Simulation summary

non-crystalline In–Ga–Zn oxide with [In]:[Ga]:[Zn] = 10:1:1, O atom (bonded to 3 In and 1 Zn; 3.02 Å from the defect) at an O vacancy with one H 3.3 Å away (charge -1; as H on metal; the missing O was bonded to 2 Ga and 1 Zn; the metals nearest to the vacant site are Ga at 1.6 Å, In at 2.0 Å, Ga at 2.2 Å, Zn at 3.3 Å and In at 3.7 Å) / HSE06 on r2SCAN geometries (remark: such values missed their lab check; a learned potential made the glass; it may ionize in a larger cell; metals trap two of the electrons, and in HSE06 such forms are almost never as stable as charge +1; includes a lasting rearrangement of the glass) / nuclear quadrupole coupling constant C_Q of ¹⁷O -1.70 MHz
amorphous In-Ga-Zn oxide (In:Ga:Zn = 1:3:2), O atom (neighbours Ga at 1.88 Å (which has 5 O), Zn at 1.99 Å (4 O), Ga at 2.09 Å (4 O), In at 2.24 Å (6 O); 3.84 Å from the defect) at interstitial H (charge -1; as H on metal; nearest metals Ga at 1.8 Å, In at 1.9 Å, Ga at 3.1 Å, Ga at 3.3 Å and Ga at 3.3 Å) / HSE06 on r2SCAN geometries (remark: such values missed their lab check; a learned potential made the glass; usually not the lowest form at this charge; includes a lasting rearrangement of the glass) / nuclear quadrupole coupling constant C_Q of ¹⁷O 2.93 MHz / ηQ 0.66
non-crystalline In–Ga–Zn oxide with [In]:[Ga]:[Zn] = 5:1:3, O atom (neighbours Zn at 1.98 Å (which has 4 O), In at 2.19 Å (5 O), In at 2.30 Å (4 O), In at 2.34 Å (6 O); 3.65 Å from the defect) at an O vacancy (charge 0; the missing O was bonded to 2 In and 2 Zn; nearest metals Zn at 1.5 Å, In at 1.9 Å, In at 2.0 Å, Zn at 2.9 Å and Zn at 3.5 Å) / r²SCAN (remark: such values missed their lab check; a learned potential made the glass; the structure isn't a minimum in HSE06; the sign means little, as η is near 1) / nuclear quadrupole coupling constant C_Q of ¹⁷O 3.00 MHz / ηQ 0.91
non-crystalline In–Ga–Zn oxide with [In]:[Ga]:[Zn] = 4:1:1, O atom (bonded to 2 In and 1 Ga; to 2 In, 1 Ga and 1 Zn without the defect; 2.61 Å from the defect) at an O vacancy with one H 3.6 Å away (charge -1; as H on metal; the missing O was bonded to 2 In, 1 Ga and 1 Zn; the metals nearest to the vacant site are Zn at 1.8 Å, In at 1.8 Å, Zn at 2.5 Å, In at 2.7 Å and In at 3.5 Å) / HSE06 on r2SCAN geometries (remark: such values missed their lab check; a learned potential made the glass; it may ionize in a larger cell; metals trap two of the electrons, and in HSE06 such forms are almost never as stable as charge +1) / nuclear quadrupole coupling constant C_Q of ¹⁷O 5.11 MHz
amorphous Ga-Zn oxide (Ga:Zn = 5:1), O atom (bonded to 3 Ga; 2.89 Å from the defect) (the lower in coupling of 2 such) at interstitial H (charge -1; as a hydroxyl; nearest metals Ga at 2.3 Å, Zn at 2.4 Å, Ga at 2.6 Å, Ga at 3.1 Å and Zn at 3.2 Å) / HSE06 on r2SCAN geometries (remark: such values missed their lab check; a learned potential made the glass; metals trap two of the electrons) / nuclear quadrupole coupling constant C_Q of ¹⁷O 5.71 MHz
amorphous In-Zn oxide (In:Zn = 1:1), O atom (bonded to 2 In and 2 Zn; 3.00 Å from the defect) at an O vacancy with one H 3.6 Å away (charge -1; as H on metal; the missing O was bonded to 1 In and 3 Zn; the metals nearest to the vacant site are In at 2.0 Å, Zn at 2.1 Å, In at 2.4 Å, In at 2.6 Å and Zn at 3.1 Å) / LAK on r2SCAN geometries (remark: such values missed their lab check; a learned potential made the glass; it may ionize in a larger cell; metals trap two of the electrons, and in HSE06 such forms are almost never as stable as charge +1) / nuclear quadrupole coupling constant C_Q of ¹⁷O 1.37 MHz
amorphous In-Ga mixed oxide with a molar In-to-Ga ratio of 1:2, O atom (bonded to 1 In and 1 Ga; 3.13 Å from the defect) at an O vacancy with one H 3.4 Å away (charge +1; as H on metal; the missing O was bonded to 1 In and 3 Ga; the metals nearest to the vacant site are Ga at 1.8 Å, Ga at 2.0 Å, Ga at 2.2 Å, In at 2.7 Å and Ga at 3.3 Å) / HSE06 on r2SCAN geometries (remark: such values missed their lab check; a learned potential made the glass) / nuclear quadrupole coupling constant C_Q of ¹⁷O -6.87 MHz
amorphous Ga-Zn mixed oxide with a molar Ga-to-Zn ratio of 2:1, O atom (bonded to 1 Ga and 2 Zn; 3.42 Å from the defect) at an O vacancy (charge +2; the missing O was bonded to 2 Ga and 1 Zn; nearest metals Zn at 1.9 Å, Ga at 2.5 Å, Ga at 2.8 Å, Ga at 2.8 Å and Ga at 3.2 Å) / HSE06 on r2SCAN geometries (remark: such values missed their lab check; a learned potential made the glass; the sign means little, as η is near 1) / nuclear quadrupole coupling constant C_Q of ¹⁷O 5.23 MHz
amorphous In-Zn mixed oxide with a molar In-to-Zn ratio of 5:1, O atom (bonded to 4 In; 3.69 Å from the defect) at an O vacancy holding one H (charge +1; as H on metal; the missing O was bonded to 3 In and 1 Zn; nearest metals In at 1.8 Å, In at 2.0 Å, Zn at 2.2 Å, In at 2.4 Å and In at 3.4 Å) / HSE06 on r2SCAN geometries (remark: such values missed their lab check; a learned potential made the glass; includes a lasting rearrangement of the glass) / nuclear quadrupole coupling constant C_Q of ¹⁷O 2.90 MHz
amorphous In-Ga oxide (In:Ga = 2:1), O atom (bonded to 2 In and 1 Ga; 3.71 Å from the defect) at interstitial H (charge +1; as a hydroxyl; nearest metals In at 2.5 Å, In at 2.7 Å, Ga at 2.7 Å, In at 2.7 Å and In at 2.9 Å) / r²SCAN (remark: such values missed their lab check; a learned potential made the glass) / nuclear quadrupole coupling constant C_Q of ¹⁷O 4.60 MHz / ηQ 0.73
amorphous Ga-Zn oxide (Ga:Zn = 1:1), O atom (bonded to 2 Ga and 1 Zn; 3.68 Å from the defect) at interstitial H (charge -1; as a hydroxyl; nearest metals Zn at 2.3 Å, Zn at 2.4 Å, Ga at 2.6 Å, Zn at 2.9 Å and Ga at 2.9 Å) / r²SCAN (remark: such values missed their lab check; a learned potential made the glass; metals trap two of the electrons; includes a lasting rearrangement of the glass) / nuclear quadrupole coupling constant C_Q of ¹⁷O 5.53 MHz / ηQ 0.48
amorphous In-Zn mixed oxide with a molar In-to-Zn ratio of 2:1, O atom (bonded to 3 In; 2.56 Å from the defect) at an O vacancy holding two H (charge +2; as one H on metal and a hydroxyl; the missing O was bonded to 4 In; nearest metals In at 1.9 Å, In at 2.0 Å, In at 2.4 Å, In at 2.6 Å and In at 3.3 Å) / r²SCAN (remark: such values missed their lab check; a learned potential made the glass; includes a lasting rearrangement of the glass) / nuclear quadrupole coupling constant C_Q of ¹⁷O 4.55 MHz / ηQ 0.51
non-crystalline In–Ga–Zn oxide with [In]:[Ga]:[Zn] = 3:1:1, O atom (of a hydroxyl; neighbours Zn at 1.96 Å (which has 4 O), Zn at 2.06 Å (4 O), In at 2.22 Å (6 O); H at 0.984 Å; 0.98 Å from the defect) at interstitial H (charge +1; as a hydroxyl; nearest metals Zn at 2.4 Å, Zn at 2.4 Å, In at 2.7 Å, In at 2.9 Å and Ga at 3.0 Å) / r²SCAN (remark: such values missed their lab check; a learned potential made the glass) / nuclear quadrupole coupling constant C_Q of ¹⁷O -4.86 MHz / ηQ 0.38
amorphous In-Ga-Zn oxide (In:Ga:Zn = 3:2:1), O atom (bonded to 3 In and 1 Ga; 3.02 Å from the defect) at an O vacancy with one H 2.0 Å away (charge -1; as H on metal; the missing O was bonded to 3 In and 1 Ga; the metals nearest to the vacant site are Ga at 1.8 Å, In at 1.8 Å, In at 2.2 Å, In at 2.4 Å and Ga at 3.8 Å) / r²SCAN (remark: such values missed their lab check; a learned potential made the glass; it may ionize in a larger cell; metals trap two of the electrons, and in HSE06 such forms are almost never as stable as charge +1) / nuclear quadrupole coupling constant C_Q of ¹⁷O 3.18 MHz / ηQ 0.39
non-crystalline Ga2O3, O atom (bonded to 3 Ga; 2.70 Å from the defect) at an O vacancy (charge 0; the missing O was bonded to 3 Ga; nearest metals Ga at 1.6 Å, Ga at 1.7 Å, Ga at 1.8 Å, Ga at 3.2 Å and Ga at 3.4 Å) / r²SCAN (remark: such values missed their lab check; a learned potential made the glass) / nuclear quadrupole coupling constant C_Q of ¹⁷O 6.05 MHz / ηQ 0.04
amorphous Ga-Zn mixed oxide with a molar Ga-to-Zn ratio of 1:5, O atom (bonded to 4 Zn at 1.93 to 2.15 Å) (the lower in coupling of 2 such), defect-free, melt-quenched sample 5 / HSE06 on r2SCAN geometries (remark: such values missed their lab check; a learned potential made the glass) / nuclear quadrupole coupling constant C_Q of ¹⁷O -3.09 MHz
non-crystalline In–Ga–Zn oxide with [In]:[Ga]:[Zn] = 1:4:1, O atom (bonded to 3 Ga; 3.75 Å from the defect) at interstitial H (charge -1; as H on metal; nearest metals Ga at 1.7 Å, Zn at 1.8 Å, Ga at 2.8 Å, Ga at 3.0 Å and Ga at 3.1 Å) / LAK on r2SCAN geometries (remark: such values missed their lab check; a learned potential made the glass; usually not the lowest form at this charge) / nuclear quadrupole coupling constant C_Q of ¹⁷O 5.75 MHz
amorphous In-Ga mixed oxide with a molar In-to-Ga ratio of 1:5, O atom (bonded to 3 Ga; 2.64 Å from the defect) at an O vacancy with two H 3.9 and 4.1 Å away (charge 0; as two H on metals; the missing O was bonded to 3 Ga; the metals nearest to the vacant site are Ga at 2.1 Å, Ga at 2.1 Å, Ga at 2.8 Å, Ga at 2.9 Å and Ga at 2.9 Å) / HSE06 on r2SCAN geometries (remark: such values missed their lab check; a learned potential made the glass; includes a lasting rearrangement of the glass) / nuclear quadrupole coupling constant C_Q of ¹⁷O 4.83 MHz
amorphous In-Ga mixed oxide with a molar In-to-Ga ratio of 1:1, O atom (bonded to 3 In and 1 Ga; 3.98 Å from the defect) at interstitial H (charge +1; as a hydroxyl; nearest metals Ga at 2.5 Å, In at 2.7 Å, In at 2.7 Å, Ga at 2.8 Å and In at 3.1 Å) / LAK on r2SCAN geometries (remark: such values missed their lab check; a learned potential made the glass) / nuclear quadrupole coupling constant C_Q of ¹⁷O 1.49 MHz
amorphous In-Ga mixed oxide with a molar In-to-Ga ratio of 3:1, O atom (bonded to 2 In and 1 Ga; 3.94 Å from the defect) at an O vacancy (charge 0; the missing O was bonded to 2 In and 1 Ga; nearest metals In at 1.9 Å, In at 2.1 Å, Ga at 2.1 Å, In at 3.4 Å and In at 3.5 Å) / r²SCAN (remark: such values missed their lab check; a learned potential made the glass; it may ionize in a larger cell) / nuclear quadrupole coupling constant C_Q of ¹⁷O 5.41 MHz / ηQ 0.36
non-crystalline In–Ga–Zn oxide with [In]:[Ga]:[Zn] = 2:3:1, O atom (bonded to 3 In and 1 Ga; 2.88 Å from the defect) at interstitial H (charge +1; as a hydroxyl; nearest metals Ga at 2.4 Å, In at 2.5 Å, Ga at 2.5 Å, Ga at 2.8 Å and Ga at 3.0 Å) / r²SCAN (remark: such values missed their lab check; a learned potential made the glass; includes a lasting rearrangement of the glass) / nuclear quadrupole coupling constant C_Q of ¹⁷O -3.03 MHz / ηQ 0.87
non-crystalline In–Ga–Zn oxide with [In]:[Ga]:[Zn] = 5:1:6, O atom (of a hydroxyl; neighbours Zn at 2.02 Å (which has 4 O), Zn at 2.04 Å (5 O), In at 2.42 Å (5 O); H at 0.981 Å; 0.98 Å from the defect) at interstitial H (charge -1; as a hydroxyl; nearest metals Zn at 2.3 Å, Zn at 2.6 Å, In at 2.7 Å, In at 2.9 Å and In at 2.9 Å) / HSE06 on r2SCAN geometries (remark: such values missed their lab check; a learned potential made the glass; it may ionize in a larger cell; metals trap two of the electrons, and in HSE06 such forms are almost never as stable as charge +1; includes a lasting rearrangement of the glass) / nuclear quadrupole coupling constant C_Q of ¹⁷O -5.60 MHz / ηQ 0.38
amorphous In-Zn oxide (In:Zn = 1:3), O atom (bonded to 4 In; 3.05 Å from the defect) at an O vacancy (charge 0; the missing O was bonded to 2 In and 2 Zn; nearest metals Zn at 1.8 Å, In at 2.2 Å, In at 2.2 Å, Zn at 2.4 Å and Zn at 3.1 Å) / r²SCAN (remark: such values missed their lab check; a learned potential made the glass; it may ionize in a larger cell) / nuclear quadrupole coupling constant C_Q of ¹⁷O 2.14 MHz / ηQ 0.37
low-density amorphous structure of InGaZnO4 at 4.75 grams per cubic centimetre, O atom (bonded to 1 Ga and 2 Zn; 3.96 Å from the defect) at interstitial H (charge -1; as a hydroxyl; nearest metals In at 2.5 Å, Zn at 2.7 Å, Zn at 2.7 Å, In at 3.6 Å and Ga at 3.6 Å) / r²SCAN (remark: such values missed their lab check; a learned potential made the glass; metals trap two of the electrons, and in HSE06 such forms are almost never as stable as charge +1) / nuclear quadrupole coupling constant C_Q of ¹⁷O 4.48 MHz / ηQ 0.56